Calculated properties

## baddeleyite-type hafnium oxide, Si_Hf–W_Hf center, charge 0, spin 1, about C1 symmetry, nucleus: Si with 4 O at 1.65 to 1.72 Å, part of the defect, 3.65 Å from the atom with the most spin
DD-PBE0 on HSE06 geometries results
Voronoi spin population of the atom: 0.007 electrons